HSE06 run on tetragonal SrTiO3 (space group I4/mcm), Ag on Ti's site, charge -1, spin 1, about C1 symmetry, nucleus: Ag with 6 O at 2.07 to 2.09 Å, part of the defect and with the most spin (remark: transition-metal guests' couplings missed their lab check; some of the distortion may be the host's own; the orbital term is left out, and may be large) finished: anisotropic ¹⁰⁷Ag hyperfine constant b (A∥ = a + 2b) = 0.29 MHz
r2SCAN on HSE06 geometries run on bixbyite In₂O₃, silver replacing indium, charge +1, spin 1/2, on the In site with 6 O at a mean 2.18 Å, about Ci symmetry, nucleus: Ag with 6 O at 2.04 to 2.24 Å, part of the defect and with the most spin (remark: transition-metal guests' couplings missed their lab check; the orbital term is left out, and may be large) finished: anisotropic ¹⁰⁷Ag hyperfine constant b (A∥ = a + 2b) = -18.9 MHz